SrPb(TeO3)2 in Pm by r2SCAN (remark: without LO-TO splitting) => maximum zone-center phonon frequency (no LO-TO splitting) 741 cm⁻¹
KAlF4 in Cmcm by r²SCAN+rVV10 (remark: without LO-TO splitting) => maximum zone-center phonon frequency (no LO-TO splitting) 699 cm⁻¹